RbKTlFeO4 in I-4 / r2SCAN (remark: not the ground state) / hole mass (harmonic mean over directions) 0.728 m_e / elastic constant C11 103.5 GPa / elastic constant C12 35.81 GPa / elastic constant C13 42.51 GPa / elastic constant C33 41.79 GPa / elastic constant C44 21.58 GPa
NaICl2 in No. 194 / optB86b-vdW / hole mass (harmonic mean over directions) 1.343 m_e